aqueous [Rh(C2H3N3)(H2O)5]³⁺, octahedral, singlet, ligand bound by 1 ring N, protonated at ring N; ligand, in any protonation state: 1,2,4-triazole | B3LYP-D4/C-PCM with no outer waters | bond distance from Rh to the endocyclic N atom of the ligand 1.992 Å | min. Rh–water bond length 2.040 Å | longest Rh–OH2 bond length 2.085 Å